Within r2SCAN+rVV10, a (1 1 0)-oriented surface of Bi$_{2}$O$_{5}$B in Cmc2$_{1}$ is found to have a work function φ of 5.25 eV.
Zn$_{4}$Cu$_{4}$Ca$_{3}$ in I-43m was studied in r2SCAN meta-GGA, where its bulk elastic modulus equals 67 GPa.
Within strained cells' stresses (r2SCAN+rVV10), chalcopyrite silver gallium selenide is found to have an AMSET input longitudinal modulus of 80 GPa.
Within r2SCAN+U, Li3Cr2VO6 in C2/m (temperature: 300) is found to have a four-phonon contribution to the total scattering rate of heat-carrying phonons at 300 K (BTE, r2SCAN+U) of 10.8 % and a phonon mean free path at 50% cumulative lattice thermal conductivity at 300 K (BTE, r2SCAN+U) of 20.5 nm.
Mg3SnO in Pm-3m was studied in r2SCAN meta-GGA, where its shear modulus equals 54 GPa and its E equals 132 GPa.
Within r2SCAN meta-GGA, a (1 0 3)-oriented surface of Sn$_{2}$Pd$_{2}$Nd in P4/nmm is found to have a surface energy per unit area of 1.02 J m⁻².
Within r2SCAN meta-GGA, a (0 2 1)-oriented surface of Ag$_{2}$GeS$_{3}$ in Cc (remark: may be polar) is found to have a surface energy per unit area of 0.38 J m⁻².
Pd$_{2}$BaS$_{4}$ in P2$_{1}$/m was studied in r2SCAN meta-GGA, where its theoretical density equals 5.05 g/cc, its E$_{hull}$ (compound itself excluded from the hull) equals -24 meV/atom and its cohesive energy equals 4.15 eV atom⁻¹.
Within r2SCAN+rVV10, MgPtGa4 in I4/mcm is found to have a ΔE$_{f}$ of -0.36 eV atom⁻¹.
Al$_{2}$Ag$_{2}$Te$_{3}$S in C2 was studied in r2SCAN+rVV10, where its ΔE$_{f}$ equals -0.50 eV atom⁻¹.
MAX-phase SnHf$_{2}$N was studied in DFT-LDA, where its theoretical density equals 12.79 g/cc, its E$_{hull}$ (compound itself excluded from the hull) equals 23 meV/atom and its density of states at the Fermi level equals 0.36 per eV per atom.
sodium orthoantimonate (Na$_{3}$SbO$_{4}$) in P2/c was studied in a model fitted to full electron-phonon transport (PBEsol, on bands fitted to HSE06's), where its optimized power factor S²σ for electron doping (directional mean, model calibrated on full matrix elements) equals 1.9 μW/(cm K²).
RhMgP in Pnma was studied in r2SCAN+rVV10, where its bulk elastic modulus equals 149 GPa.
Within r2SCAN meta-GGA, HfScN in P3m1 (remark: the magnetic order is undecided) is found to have a magnetic moment of 0.11 μB/atom.
Within r2SCAN meta-GGA, L10-ordered GaMn is found to have a magnetic moment of 0.00 μB/atom.
Within r2SCAN meta-GGA, a (1 0 1)-oriented surface of Be$_{2}$ZnSe$_{3}$ in Cc is found to have a surface energy per unit area of 0.49 J m⁻².
MgCrTiP$_{3}$O$_{12}$ in R3c was studied in r2SCAN+U, where its calculated smallest direct gap equals 2.50 eV.
Ta$_{5}$As$_{4}$ in I4/m was studied in the bands' velocities (r2SCAN, with PBEsol's spin-orbit correction), where its r2SCAN plasma frequency equals 2.32 eV.
TiTl$_{2}$O$_{3}$ in Pnma was studied in r2SCAN meta-GGA, where its r2SCAN phonon thermal conductivity in the a direction at 300 K from Boltzmann transport theory equals 0.82 W m⁻¹ K⁻¹, its κ$_{L}$ along b at 300 K (r2SCAN, phonon BTE) equals 1.49 W m⁻¹ K⁻¹, its c-axis κ$_{lat}$ at 300 K from first-principles Boltzmann transport (r²SCAN) equals 0.82 W m⁻¹ K⁻¹, its mean free path above which phonons carry half of the heat at 300 K (Boltzmann transport, r²SCAN) equals 4.9 nm, its isotope-pure κ$_{ph}$ at T = 300 K, averaged over directions (BTE, r2SCAN) equals 1.05 W m⁻¹ K⁻¹ and its r2SCAN BTE 4ph share of heat-carrying phonon scattering at T = 300 K equals 18.6 %.
Within r2SCAN meta-GGA, PbLaBa in I4/mmm is found to have a shear modulus of 18 GPa and an E of 45 GPa.
Within HSE06 hybrid DFT, Al$_{2}$CuAsSe$_{2}$ in I-4m2 is found to have a magnetic moment of 0.00 μB/atom.
The (21-30) surface of Zr6CoAs2 in P-62m (no spin) was studied in r2SCAN meta-GGA, where its surface energy per unit area equals 1.70 J m⁻².
Within r2SCAN meta-GGA, a (10-10)-oriented surface of Sc$_{2}$SbS in P6$_{3}$/mmc is found to have a surface energy per unit area of 0.77 J m⁻².
Within r2SCAN meta-GGA, Ti8C3N4 in C2/m is found to have a r2SCAN plasma frequency of 3.71 eV, a r2SCAN resistivity of a square wire of width 8 nm at 300 K of 33.1 micro-ohm cm, an electrical resistivity due to phonon scattering at 77 K, calculated with Ziman's formula and the r2SCAN functional of 1.13 micro-ohm cm, a Drude transport lifetime τ$_{tr}$ at T = 300 K of 16.1 fs, a r2SCAN phonon-limited TCR at 300 K of 0.492 % per K and a r2SCAN electrical resistivity anisotropy ratio (max/min) of 1.22.
Within PBE0, SnZrKF$_{7}$ in Pmna is found to have a total (electronic + ionic) dielectric constant of 13.9.
Within r2SCAN+rVV10, PbLa$_{3}$N in Pm-3m is found to have a shear modulus of 44 GPa and an E of 111 GPa.
TlKO$_{2}$ in R-3m was studied in r2SCAN+rVV10, where its volume equals 15.5 Å³/atom.
InZnPS in R3m was studied in r2SCAN meta-GGA, where its volume equals 22.9 Å³/atom.
Zr2InC MAX phase in P63/mmc was studied in phonons alone in r2SCAN, at 300 K, where its conduction-electron mean free path at 300 K calculated with r2SCAN plus any correction for spin-orbit interaction equals 14.3 nm and its r2SCAN electron-phonon resistivity at 300 K, SOC-corrected where applicable equals 15.62 micro-ohm cm.
Within r2SCAN meta-GGA, InPd$_{2}$As in P2$_{1}$/c is found to have a Fermi velocity (RMS average) of 6.10 10⁵ m/s.
In$_{2}$TeSe in P-6m2 was studied in r2SCAN+rVV10, where its shear modulus equals 14 GPa and its E equals 36 GPa.
VBi$_{3}$O$_{7}$ in P-1 was studied in DD-RSH-CAM with spin-orbit coupling, where its calculated energy band gap equals 4.38 eV.